DFT results

With DFT-PBEsol, we obtain for SrNiGa3 (I4mm) a lowest optical-branch frequency at the BZ center (negative for an imaginary mode) of 88.39 1/cm, a basal-plane resistivity due to electron-phonon scattering at room temperature of 17.41 μΩ-cm, a phonon-limited electrical resistivity ρ_c at room temperature of 20.95 μΩ-cm, an electron-phonon coupling constant λ of 0.477 and an electron mean free path at room temperature of 6.685 nm.